Simulation summary

With the Boltzmann equation for a metal (on r²SCAN's electron-phonon coupling, with PBEsol's spin-orbit correction), we obtain for ordered Hf<sub>0.5</sub>Zr<sub>0.5</sub>N [P4/mmm, no. 123] a r2SCAN electron mean free path at 300 K, including any spin-orbit correction of 4.6 nm, a phonon contribution to the electrical resistivity at 300 K of 15.51 μΩ-cm, a ρ(300 K) for 8 nm × 8 nm wire (r2SCAN, SOC-corrected where applicable) of 21.8 μΩ-cm, a Drude relaxation time at 300 K (r2SCAN, with any spin-orbit correction) of 3.9 fs, a maximum-to-minimum directional resistivity ratio from r2SCAN with any spin-orbit coupling correction of 1.00 and a minimum over directions of the phonon-limited resistivity ρ at 300 K (r2SCAN, with SOC correction if any) of 15.46 μΩ-cm. With phonons alone in r²SCAN, at 300 K, we obtain for YCCl [C2/m, no. 12] a r2SCAN electron mean free path at 300 K, including any spin-orbit correction of 4.5 nm and an intrinsic (phonon-limited) resistivity ρ<sub>e</sub>-ph at T = 300 K (r²SCAN plus SOC correction, if any) of 55.22 μΩ-cm. Calculations on Sc<sub>2</sub>InSn<sub>3</sub> [I4<sub>1</sub>/amd, no. 141] with the Boltzmann equation for a metal (on r²SCAN's electron-phonon coupling, with PBEsol's spin-orbit correction) yield a r2SCAN electron mean free path at 300 K, including any spin-orbit correction of 8.5 nm, a phonon contribution to the electrical resistivity at 300 K of 22.94 μΩ-cm, a ρ(300 K) for 8 nm × 8 nm wire (r2SCAN, SOC-corrected where applicable) of 32.0 μΩ-cm, a Drude relaxation time at 300 K (r2SCAN, with any spin-orbit correction) of 11.6 fs, a maximum-to-minimum directional resistivity ratio from r2SCAN with any spin-orbit coupling correction of 3.32 and a minimum over directions of the phonon-limited resistivity ρ at 300 K (r2SCAN, with SOC correction if any) of 17.60 μΩ-cm. Calculations on Sc<sub>6</sub>As<sub>5</sub>Se [C2/m, no. 12] with phonons alone in r²SCAN, at 300 K yield a r2SCAN electron mean free path at 300 K, including any spin-orbit correction of 18.8 nm and an intrinsic (phonon-limited) resistivity ρ<sub>e</sub>-ph at T = 300 K (r²SCAN plus SOC correction, if any) of 16.17 μΩ-cm. With the Boltzmann equation for a metal (on r²SCAN's electron-phonon coupling, with PBEsol's spin-orbit correction), we obtain for SrAuGa [Imm2] a r2SCAN electron mean free path at 300 K, including any spin-orbit correction of 5.0 nm, an intrinsic (phonon-limited) resistivity ρ<sub>e</sub>-ph at T = 300 K (r²SCAN plus SOC correction, if any) of 47.19 μΩ-cm, a ρ(300 K) for 8 nm × 8 nm wire (r2SCAN, SOC-corrected where applicable) of 35.3 μΩ-cm, a τ<sub>Drude</sub>(300 K) of 8.29 fs, a maximum-to-minimum directional resistivity ratio from r2SCAN with any spin-orbit coupling correction of 6.05 and a minimum over directions of the phonon-limited resistivity ρ at 300 K (r2SCAN, with SOC correction if any) of 24.58 μΩ-cm. Calculations on La<sub>3</sub>AlBr<sub>3</sub> [Pm-3m, no. 221] with phonons alone in r²SCAN, at 300 K yield a r2SCAN electron mean free path at 300 K, including any spin-orbit correction of 15.7 nm and an intrinsic (phonon-limited) resistivity ρ<sub>e</sub>-ph at T = 300 K (r²SCAN plus SOC correction, if any) of 31.46 μΩ-cm. Calculations on LaAg10Zn2 [Fmmm] with phonons alone in r²SCAN, at 300 K yield a r2SCAN electron mean free path at 300 K, including any spin-orbit correction of 8.6 nm and an intrinsic (phonon-limited) resistivity ρ<sub>e</sub>-ph at T = 300 K (r²SCAN plus SOC correction, if any) of 19.85 μΩ-cm. Calculations on TiVP [Pnma, no. 62] with phonons alone in r²SCAN, at 300 K yield a r2SCAN electron mean free path at 300 K, including any spin-orbit correction of 7.1 nm and an intrinsic (phonon-limited) resistivity ρ<sub>e</sub>-ph at T = 300 K (r²SCAN plus SOC correction, if any) of 34.00 μΩ-cm.